1. TiNbN2 (Pmm2): DFT (PBEsol) E_form -1.48 eV/atom
2. InTe (P-6m2): r²SCAN+D4 (remark: doubtful: it includes the strain energy of another functional's geometry) E_form -0.45 eV/atom; vs measured: InTe (I4/mcm): formation enthalpy -17.2 kcal/mol (298 K)